Calculated properties

PBEsol on rescaled r²SCAN geometries gives an extra Cl atom in amorphous TaC (in one cell, at the most stable site, with nearby atoms Ta 2.44, Ta 2.56, Ta 2.64, C 2.69 Å away, without zero-point energy) (remark: not checked against measurements; a site's energy may be too low, if the glass itself settled; a most stable site has a host atom moved to another place, and a lower one may have been missed; a learned potential made the glass) a solution energy E$_{sol}$ at the lowest-energy site (per atom, referenced to Cl$_2$ gas) of 0.13 eV. DFT-r2SCAN gives a single F atom inserted into amorphous Ru$_{80}$P$_{20}$ (one amorphous cell, energetically most favourable site, Ru 2.13 Å, Ru 2.17 Å, Ru 2.20 Å, Ru 2.48 Å, Ru 2.71 Å nearby, zero-point energy excluded) (remark: not checked against measurements; a learned potential made the glass) a solution energy E$_{sol}$ at the lowest-energy site (per atom, referenced to F$_2$ gas) of -0.49 eV. RPBE on rescaled r²SCAN geometries gives an extra O atom in amorphous NbN (in one cell, at the most stable site, with nearby atoms Nb 2.09, Nb 2.15, Nb 2.25, Nb 2.39 Å away, without zero-point energy) (remark: not checked against measurements; a most stable site has a host atom moved to another place, and a lower one may have been missed; a learned potential made the glass) a solution energy E$_s$ per dissolved atom at the energetically preferred site, from O$_2$ gas (spin S = 1) of -3.27 eV. RPBE on rescaled r²SCAN geometries predicts that an extra B atom in amorphous Ta36Si14N50 (mean over cells, without zero-point energy) (remark: not checked against measurements; the glass itself settled at a site, which makes this unsure; a most stable site has a host atom moved to another place, and a lower one may have been missed; a learned potential made the glass) has a solution energy per solute atom at the energetically preferred site, with respect to α-rhombohedral boron of -0.37 eV. PBEsol on rescaled r²SCAN geometries gives an extra C atom in amorphous Ru37Ta37N26 (in one cell, at the most stable site, with nearby atoms Ru 2.04, Ta 2.15, Ru 2.17, Ta 2.18, Ta 2.20, Ta 2.29 Å away, without zero-point energy) (remark: not checked against measurements; a learned potential made the glass) a solution energy per atom at the lowest-energy site, referenced to diamond of -0.34 eV. PBEsol on rescaled r²SCAN geometries predicts that a single N atom inserted into amorphous Ta$_4$N (one periodic cell, energetically preferred site, d(Ta) = 2.14, 2.15, 2.18, 2.20, 2.27, 2.30 Å, ZPE-uncorrected) (remark: not checked against measurements; a learned potential made the glass) has a solution energy E$_{sol}$ at the lowest-energy site (per atom, referenced to N$_2$ gas) of -2.93 eV. PBEsol on rescaled r²SCAN geometries gives a single N atom inserted into amorphous Ru$_{80}$P$_{20}$ (energetically most favourable site in one cell, with ruthenium neighbours 1.91, 1.91, 1.95 and 1.99 Å away, ZPVE omitted) (remark: not checked against measurements; a learned potential made the glass) a solution energy E$_{sol}$ at the lowest-energy site (per atom, referenced to N$_2$ gas) of 0.01 eV. DFT-r2SCAN predicts that a single N atom inserted into amorphous Ti$_{35}$Al$_{15}$N$_{50}$ (in one cell, at the most stable site, with nearby atoms Al 1.84, Ti 1.89, Ti 2.06, Ti 2.26, Ti 2.40 Å away, without zero-point energy) (remark: not checked against measurements; a learned potential made the glass) has a solution energy E$_{sol}$ at the lowest-energy site (per atom, referenced to N$_2$ gas) of -2.50 eV. RPBE on rescaled r²SCAN geometries predicts that a single H atom inserted into amorphous Ru$_{72}$B$_{28}$ (energetically most favourable site in one cell, with ruthenium neighbours 1.80, 1.91, 1.98 and 2.07 Å away, ZPVE omitted) (remark: the same calculation in r2SCAN missed its lab check on diffusion barriers; a learned potential made the glass) has a solution energy E$_{sol}$ at the lowest-energy site (per atom, referenced to H$_2$ gas) of 0.07 eV. DFT-r2SCAN gives a single C atom inserted into amorphous Ta$_{36}$Si$_{14}$N$_{50}$ (one amorphous cell, energetically most favourable site, Ta 2.03 Å, Ta 2.21 Å, Ta 2.25 Å, Ta 2.39 Å, Ta 2.58 Å nearby, zero-point energy excluded) (remark: not checked against measurements; a most stable site has a host atom moved to another place, and a lower one may have been missed; a learned potential made the glass) a solution energy per atom at the lowest-energy site, referenced to diamond of -0.38 eV. PBEsol on rescaled r²SCAN geometries gives a single C atom inserted into amorphous Ta$_2$N (in one cell, at the most stable site, with nearby atoms Ta 2.18, Ta 2.21, Ta 2.29, Ta 2.41, Ta 2.43, Ta 2.53, Ta 2.73 Å away, without zero-point energy) (remark: not checked against measurements; a most stable site has a host atom moved to another place, and a lower one may have been missed; a learned potential made the glass) a solution energy per atom at the lowest-energy site, referenced to diamond of -1.26 eV. DFT-r2SCAN predicts that an extra Cl atom in amorphous Ru72B28 (in one cell, at the most stable site, with nearby atoms Ru 2.24, Ru 2.27, Ru 2.30, Ru 2.39, Ru 2.68 Å away, without zero-point energy) (remark: not checked against measurements; a most stable site has a host atom moved to another place, and a lower one may have been missed; a learned potential made the glass) has a solution energy E$_{sol}$ at the lowest-energy site (per atom, referenced to Cl$_2$ gas) of 1.72 eV.